Computed values

[r2SCAN-D4//ωB97X-D3(BJ)] gas-phase dissociative electron attachment e⁻ + GaMe3(CO) → GaMe2(CO)⁻ + CH3 (remark: not checked against measurements): thermochemical threshold at 0 K = 1.61 eV
[ωB97M-V//ωB97X-D3(BJ)] gas-phase dissociative ionization e⁻ + AsMe2(SMe) → AsMe2 + SMe⁺ + 2 e⁻ (remark: not checked against measurements): thermochemical threshold at 0 K = 11.78 eV
[B2GP-PLYP-D3(BJ)//ωB97X-D3(BJ)] gas-phase dissociative electron attachment e⁻ + HfH(NMe2)3 → Hf(NMe2)3 + H⁻ (remark: not checked against measurements): thermochemical threshold at 0 K = 3.00 eV
[PBE0-D3(BJ)//ωB97X-D3(BJ)] the gas-phase dissociative ionization e⁻ + PbOCl → PbO + Cl⁺ + 2 e⁻ (remark: not checked against measurements): thermochemical threshold at 0 K = 15.09 eV